First-principles data

| compound | symmetry | case | functional | volume per atom [Å^3/atom] |
|---|---|---|---|---|
| Au7Cu2In2 | Immm | (001) biaxial strain, ε = +1.5% | PET-OMAD-S (machine-learned potential) | 17.5 |
| AuIrNi6 | P4/mmm | - | r2SCAN meta-GGA | 12.0 |